Computed values

Compound  Theory  Remark  Result
AgGeSbSe glass (atomic ratio Ag:Ge:Sb:Se = 7:7:25:61)  r2SCAN+rVV10  a learned potential made the glass  mean Born charge of Ag 1.01 e; mean Born charge of Ge 2.59 e; mean Born charge of Sb 3.22 e; mean Born charge of Se -1.74 e
amorphous Si59P27Al14 oxide  r2SCAN+rVV10  a learned potential made the glass  mean Born charge of Al 2.73 e; mean Born charge of O -1.57 e; mean Born charge of P 3.49 e; mean Born charge of Si 3.25 e